- GaN (gallium(III) nitride), Ta_i center, net spin 0 μB at charge +3 and 1 μB at charge +2: DFT (r2SCAN) (remark: the same atoms are lower as another defect; such energies were too low in their lab check) vertical optical ionization energy, electron to the conduction band, initial charge state +2 1.25 eV, vertical photoluminescence energy for hole capture at charge +2 1.12 eV
- intermediate in the aqueous cleavage of the Si-O bond of Si-OH at a bridgehead of the cage Si(OSiH2O)3SiH (a cluster model of SiO2) by water (helped by H3PO4), 3 further explicit waters, etchant at 1 mol/L, associative path; at this point: adduct: ωB97M-V/SMD//B3LYP-D4 Si-O WBO (bond to leaving group) 0.71, IAO atomic charge at the Si centre 1.86 e, IAO charge q(O) of the leaving atom -0.85 e
- α-cristobalite SiO2(101) with a single-silanol surface concentration of 4.9 × 10¹⁴ cm⁻², reaction O-H* + BCl3 + pyridine → O-BCl2* + pyridine·HCl (first ligand exchange), 1.63 nm² cell: HSE06-D3(BJ)//r2SCAN+rVV10 (remark: the saddle covers only a later part of the step) theoretical band gap of the thin slab at the transition state (surface states included) 4.69 eV
- monoclinic HfO2(001)/amorphous SiO2 stack, Hf atom (bonded to 6 O at 1.93 to 2.23 Å and 1 H at 2.10 Å; bonded to the added H; 1.3 Å into the monoclinic HfO2 from the interface) at interstitial H (charge -1; 0.5 Å into the amorphous SiO2 from the interface) in a stack: HSE06 ΔSCF (remark: atoms' shifts narrowly missed their lab check; one small model of the interface; the frozen core made Hf's shifts 21% too large in test molecules) Hf 4f chemical shift relative to the same atom in the absence of the defect -1.03 eV
- gas-phase reaction NbCl5 + CH3SH → Nb(CH3S)Cl4 + HCl: ωB97X-D3(BJ) R_Nb–Cl (reacting bond in reactant 1) 2.30 Å, BO_Mayer(Nb–Cl) of the reacting bond in reactant 1 1.13, q_Hirshfeld(Nb) in the first reactant 0.74 e, H–S interatomic distance for the bond undergoing reaction in the second reactant 1.34 Å, second-reactant Mayer bond order for the H–S bond that undergoes reaction 0.98
- CHCCHCHCHO(ads) on Pt(111): RPBE//rev-vdW-DF2 (remark: the same calculation in rev-vdW-DF2 missed its lab check on binding energies) adsorption free energy in the harmonic approximation at 200 °C and 10 Pa 0.14 eV, adsorption free energy in the harmonic approximation at 300 °C and 10 Pa 0.46 eV, adsorption free energy in the harmonic approximation at 400 °C and 10 Pa 0.79 eV
- the reactant complex of the gas-phase protolysis Si(CH3)3(N(CH3)2) + CH3C(O)OH → Si(CH3)3(OC(CH3)(O)) + HN(CH3)2, singlet: PBE0-D3(BJ)//ωB97X-D3(BJ) (remark: not checked against measurements) enthalpy minus the summed enthalpies of the isolated reactants, all at 298 K -47.2 kJ/mol
- atomic N on C6H6-precovered Mo(110) (1.7 C6H6/nm²), 1.75 nm² cell: r2SCAN+rVV10//rev-vdW-DF2 (remark: the same calculation in rev-vdW-DF2 missed its lab check on clean surfaces) energy of formation from NH3(g) and H2(g) -1.05 eV